Simulation summary

| compound | symmetry | theory | cell volume per atom [Å^3/atom] |
|---|---|---|---|
| zincblende tin carbide | - | r2SCAN | 16 |
| BiSb₂AsSeTe₅ | Cm | PET-MAD-S 1.6+D3(BJ) (machine-learned potential) | 31 |
| Ca3MgF8 | Pm-3m | LDA | 12 |
| NbMnAs₂ | P3̄m1 | MACE-MPA-0 (machine-learned potential) | 17 |